Calculations on the reaction Mo(CH2CHCH2)Cp(CO)2* → MoCp(CO)2* + CH2CHCH2* on Mo(321) with optB88-vdW//rev-vdW-DF2 (remark: the same calculation in rev-vdW-DF2 missed its lab check; an adsorbate's ring lies on the surface, and has nearly left its metal; DFT didn't follow the whole path) yield an activation energy from the adsorbed reactant of 0.60 eV. Calculations on the reaction RhCp(CO)2* → Rh(CO)2* + (Cp)* on Rh(111) precovered with 5.7 CO per nm² (slab area 1.57 × 10⁻¹⁴ cm² per cell) with r2SCAN+rVV10//rev-vdW-DF2 (remark: the same calculation in rev-vdW-DF2 missed its lab check on clean surfaces' barriers; DFT didn't follow the whole path; the slab's lower magnetic state isn't used) yield an activation energy from the adsorbed reactant of 0.70 eV and a transition-state level on the energy profile, with the gas-phase reactant as zero of -3.22 eV. With r2SCAN+rVV10//rev-vdW-DF2, we obtain for the decomposition of AlCl3* to AlCl2* + Cl* over Al/Rh-terminated RhAl(110) in the presence of preadsorbed atomic fluorine (11.9 atoms/nm²) (slab area 1.01 × 10⁻¹⁴ cm² per cell) (remark: the same calculation in rev-vdW-DF2 missed its lab check on clean surfaces' barriers; the surface itself rearranges; the layer rearranges into a lower form than its reference; an adsorbed state may be short-lived; it may split as it lands; counts from the reactant's rearranged layer; may include a further rebuilding of the surface) an activation energy from the adsorbed reactant of 0.05 eV. Calculations on the reaction CHOH* → CH* + OH* on Al/Cu-terminated η2-CuAl(001) (axes b < c < a) with r2SCAN+rVV10//rev-vdW-DF2 (remark: the same calculation in rev-vdW-DF2 missed its lab check) yield an activation energy from the adsorbed reactant of 0.27 eV. Calculations on CH3CH2I* → CH2CH2I* + H* on Ru(0001) at an hfac precoverage of 1.3 nm⁻² (1.59 nm² cell, hfac: hexafluoroacetylacetonate) with RPBE//rev-vdW-DF2 (remark: a reactant or product has no intact minimum; further bonds break past the saddle) yield an activation energy from the adsorbed reactant of 0.26 eV. Calculations on the reaction AlH3(N(CH3)3)* → AlH2(N(CH3)3)* + H* on Al-terminated Al3Ta(110) precovered with 7.2 Br per nm² (slab area 1.4 × 10⁻¹⁴ cm² per cell) with rev-vdW-DF2 (remark: this method missed its lab check on clean surfaces' barriers; the surface itself rearranges; the layer has a lower arrangement that the search missed; may include a further rebuilding of the surface) yield an activation energy from the adsorbed reactant of 0.74 eV. Calculations on the reaction Cu(hfac)(vtms)* → Cu(hfac)* + vtms* on Al/Cu-terminated θ-CuAl2(101) (hfac: hexafluoroacetylacetonate, vtms: vinyltrimethylsilane, SiC5H12) with optB88-vdW//rev-vdW-DF2 (remark: the same calculation in rev-vdW-DF2 missed its lab check) yield an activation energy from the adsorbed reactant of 0.25 eV and a transition-state level on the energy profile, with the gas-phase reactant as zero of -2.23 eV. With rev-vdW-DF2, we obtain for the splitting of surface-bound SiF2I2 into surface-bound SiF2I and one iodine adatom on the molybdenum/silicon-terminated (110) face of tetragonal MoSi2 (remark: this method missed its lab check) an activation energy from the adsorbed reactant of 0.05 eV and a transition-state level on the energy profile, with the gas-phase reactant as zero of -2.12 eV. Calculations on (CH3)3CNH2(ads) → CH3C(CH2)(CH3)NH2(ads) + H(ads) on Ir(111) at a NH precoverage of 7.8 nm⁻² (slab area 1.03 × 10⁻¹⁴ cm² per cell) with optB88-vdW//rev-vdW-DF2 (remark: the same calculation in rev-vdW-DF2 missed its lab check on clean surfaces' barriers; the layer has a lower arrangement that the search missed; the barrier may be too high, as the path starts above the reactants' lowest state; the layer rearranges into a higher form than its reference, and a lower one may exist) yield an activation energy from the adsorbed reactant of 1.75 eV and a transition-state level on the energy profile, with the gas-phase reactant as zero of 1.00 eV. With optB88-vdW//rev-vdW-DF2, we obtain for the reaction SiI3OCH3* → SiI2OCH3* + I* on Si-terminated NbSi2(10-12) (remark: the same calculation in rev-vdW-DF2 missed its lab check; further bonds break past the saddle) an activation energy from the adsorbed reactant of 0.10 eV and a transition-state level on the energy profile, with the gas-phase reactant as zero of -0.79 eV. With optB88-vdW//rev-vdW-DF2, we obtain for the reaction CH3N(CH3)CH2CH2NCH3* → CH3N(CH3)CH2CHNCH3* + H* on Al-terminated NiAl(100) (remark: the same calculation in rev-vdW-DF2 missed its lab check) an activation energy from the adsorbed reactant of 0.86 eV. With optB88-vdW//rev-vdW-DF2, we obtain for cleavage of SiH3Cl* into SiH3* + Cl* on a CoSi2(111) slab terminated by Si and pre-covered by 3.4 acac per nm² (1.49 nm² cell, acac: acetylacetonate) (remark: the same calculation in rev-vdW-DF2 missed its lab check on clean surfaces' barriers; the layer has a lower arrangement that the search missed; the surface itself rearranges; the layer rearranges into a higher form than its reference, and a lower one may exist; only an estimate, as no saddle converged) an activation energy from the adsorbed reactant of 0.62 eV and a transition-state level on the energy profile, with the gas-phase reactant as zero of 0.30 eV. With optB88-vdW//rev-vdW-DF2, we obtain for adsorbed SiH3Cl → adsorbed SiH2Cl + adsorbed H on Co/Si-terminated CoSi(100) bearing 1.3 iPr-amd ligands per nm² (1.56 nm² cell, iPr-amd: N,N'-diisopropylacetamidinate) (remark: the same calculation in rev-vdW-DF2 missed its lab check on clean surfaces' barriers; it may split as it lands) an activation energy from the adsorbed reactant of 0.31 eV. Calculations on the elementary step WO2Cl2* → WO2Cl* + Cl* on tetragonal WSi2(112) (Si termination) with CH3 pre-adsorbed at 4.8 per nm² (slab area 1.24 × 10⁻¹⁴ cm² per cell) with RPBE//rev-vdW-DF2 (remark: the surface itself rearranges; the layer rearranges into a higher form than its reference, and a lower one may exist; the barrier may be far too high, as the path may not begin at the reactant's lowest pose; the saddle has no imaginary mode on a rigid slab; the reactant is unbound in this method, so this means little) yield an activation energy from the adsorbed reactant of 0.82 eV. Calculations on the reaction SiH3CH3* → CH3* + SiH3* on Si-terminated IrSi(011) (axes b < a < c) precovered with 7.6 Si per nm² (slab area 1.57 × 10⁻¹⁴ cm² per cell) with r2SCAN+rVV10//rev-vdW-DF2 (remark: the same calculation in rev-vdW-DF2 missed its lab check on clean surfaces' barriers; the surface itself rearranges) yield an activation energy from the adsorbed reactant of 1.46 eV, a reverse barrier referenced to the products adsorbed separately of 2.64 eV and a transition-state level on the energy profile, with the gas-phase reactant as zero of 1.06 eV. Calculations on the reaction Al(CH3CH(CH2)CH3)2(dmap)* → Al(CH3CH(CH2)CH3)(dmap)* + CH3CH(CH2)CH3* on Al-terminated Ni2Al3(10-11) (dmap: 1-dimethylamino-2-propoxide) with rev-vdW-DF2 (remark: this method missed its lab check) yield an activation energy from the adsorbed reactant of 0.41 eV and a transition-state level on the energy profile, with the gas-phase reactant as zero of -1.58 eV. Calculations on the reaction H2* → 2 H* on Al-terminated D023-ZrAl3(110) with r2SCAN+rVV10//rev-vdW-DF2 (remark: the same calculation in rev-vdW-DF2 missed its lab check; DFT didn't follow the whole path) yield an activation energy from the adsorbed reactant of 0.51 eV and a transition-state level on the energy profile, with the gas-phase reactant as zero of 0.46 eV. Calculations on the reaction TiI4* → TiI3* + I* on Al-terminated Al3Ti(110) precovered with 5.7 C2H5 per nm² (1.4 nm² cell) with RPBE//rev-vdW-DF2 (remark: the saddle has no imaginary mode on a rigid slab; the program warned about an electronic state; the layer rearranges into a higher form than its reference, and a lower one may exist; the reactant is unbound in this method, so this means little) yield an activation energy from the adsorbed reactant of 1.96 eV. With RPBE//rev-vdW-DF2, we obtain for the reaction Pt(CO)* → Pt* + CO* on Si-terminated PtSi(011) (axes b < a < c) precovered with 5.1 Cl per nm² (slab area 1.58 × 10⁻¹⁴ cm² per cell) (remark: the surface itself rearranges; the top lies below the separated reactants or products) an activation energy from the adsorbed reactant of 1.57 eV, a reverse barrier referenced to the products adsorbed separately of -0.03 eV and a ΔETS relative to the clean surface (gas-phase reference for both) of 0.83 eV. Calculations on surface decomposition of CHCHCH* to CHCHC* + H* on the Si termination of Mo5Si3(110) with RPBE//rev-vdW-DF2 (remark: the barrier may be too low, as DFT didn't follow the whole path; the barrier may be far too high, as the path may not begin at the reactant's lowest pose) yield an activation energy from the adsorbed reactant of 1.15 eV. With rev-vdW-DF2, we obtain for the surface reaction cyclo[C(CH3)(SiH)CHCHCHCH]* → (MeCp)* + SiH* over Si-terminated ZrSi2(021), axis setting c < a < b (remark: this method missed its lab check) an activation energy from the adsorbed reactant of 0.30 eV. With r2SCAN+rVV10//rev-vdW-DF2, we obtain for *Hf(NH2)I3 → *Hf(NH)I3 + *H on the Hf/N-terminated HfN(100) facet (remark: the same calculation in rev-vdW-DF2 missed its lab check) an activation energy from the adsorbed reactant of 1.38 eV. With rev-vdW-DF2, we obtain for the reaction SiH4* → SiH3* + H* on Si-terminated MnP-type RhSi(011) (axes b < a < c) precovered with 15.2 Si per nm² (1.58 nm² cell) (remark: this method missed its lab check on clean surfaces' barriers) an activation energy from the adsorbed reactant of 0.69 eV, a reverse barrier referenced to the products adsorbed separately of 1.61 eV and a transition-state level on the energy profile, with the gas-phase reactant as zero of 0.39 eV. With optB88-vdW//rev-vdW-DF2, we obtain for the reaction SiHCl3* → SiHCl2* + Cl* on Ni-terminated δ-Ni2Si(100) (axes b < a < c) precovered with 13.4 Si per nm² (slab area 1.05 × 10⁻¹⁴ cm² per cell) (remark: the same calculation in rev-vdW-DF2 missed its lab check on clean surfaces' barriers) an activation energy from the adsorbed reactant of 0.54 eV and a transition-state level on the energy profile, with the gas-phase reactant as zero of -0.04 eV.